| Crystal | Space group | Method | Remark | Result |
|---|---|---|---|---|
| rock salt rubidium hydride | Fm-3m | DFT (PBEsol) | - | Poisson's ratio (Hill average) 0.205; longitudinal speed of sound in a polycrystal 2.986 km/s; transverse speed of sound in a polycrystal 1.818 km/s; elastic Debye temperature 201.8 K |
| Pt7W | Fm-3m | hybrid DFT (HSE06) | - | Poisson's ratio (Hill average) 0.393; longitudinal speed of sound in a polycrystal 4.246 km/s; transverse speed of sound in a polycrystal 1.784 km/s; elastic Debye temperature 242.7 K |
| AlPt2Mn | Cmmm | DFT (PBEsol) | not the ground state | Poisson's ratio (Hill average) 0.309; longitudinal speed of sound in a polycrystal 4.746 km/s; transverse speed of sound in a polycrystal 2.497 km/s; elastic Debye temperature 343.2 K |
| SnMgH6 | R-3 | hybrid DFT (HSE06) | doubtful: two programs disagree under PBEsol | Poisson's ratio (Hill average) 0.046 |